Computed values

HfZr<sub>2</sub>C<sub>2</sub> (C2/c, monoclinic) / r²SCAN, at 300 K with vibrations / V(300 K) from r2SCAN with phonon contributions 15.59 Å³ per atom
BaV<sub>10</sub>O<sub>17</sub> (C2/c, monoclinic) / r²SCAN+U / volume 10.8 Å³ per atom
Bi6TeO12 (R-3), (11-20) surface / r²SCAN+rVV10 / surface energy 0.44 J/m²
copper disulfide (Pnnm, orthorhombic) / r²SCAN+rVV10 / smallest principal value of ħω_p 4.43 eV / ratio of the second-largest to the largest principal plasma energy 0.85 / solar absorptance of a flat surface 48 % / light transmittance τ<sub>v</sub> of a layer of thickness 10 nm under daylight illumination 84 % / Q<sub>LSP</sub> (−ε′/ε″) at 633 nm 0.76 / reflectance R at λ = 633 nm 42 %
Sc<sub>3</sub>SiC (Pm-3m, cubic) / r²SCAN / modulus of elasticity in shear 94 GPa / E 222 GPa
Fe<sub>5</sub>Ni<sub>2</sub> (I4/mmm, tetragonal) / r²SCAN / formation energy from the elements -0.03 eV per atom
Sb<sub>4</sub>S<sub>5</sub> (P2<sub>1</sub>, monoclinic) / r²SCAN+rVV10 / volume 29.2 Å³ per atom
Bi<sub>2</sub>TeS<sub>2</sub> (R3m, rhombohedral), gap: HSE06, wavelength: 589, thickness: 500 / r²SCAN with spin-orbit coupling, by independent particles and with the shift to HSE06's gap, at long wavelengths / long-wavelength refractive index (IPA + SOC) 4.57 / zero-frequency IPA birefringence including spin–orbit interaction 0.724
Cs<sub>3</sub>Te<sub>2</sub>Se<sub>2</sub> (P-1, triclinic) / r²SCAN+rVV10 / volume 42.4 Å³ per atom
Sc2MoO6 (P42/mnm) / r²SCAN / density 4.45 g cm⁻³ / ΔE vs. competing phases 50 meV/atom / cohesive energy (E<sub>coh</sub>) 6.47 eV per atom
AgGa3P2Se2 (P-4m2) / TASK / calculated offset of the lowest direct gap above the band gap from the TASK meta-GGA 0.00 eV
Sc<sub>2</sub>SbTe (P6<sub>3</sub>/mmc, hexagonal) / r²SCAN+rVV10 / calculated band gap 0.00 eV